{"compound": "hexagonal molybdenum monophosphide", "system": "+0.75% [11-20]/[1-100] shear strain", "method": "MACE-MPA-0 (machine-learned potential)", "energy difference ΔE with respect to the unstrained lattice [meV per atom]": 0.343, "shearing stress [GPa]": 1.029}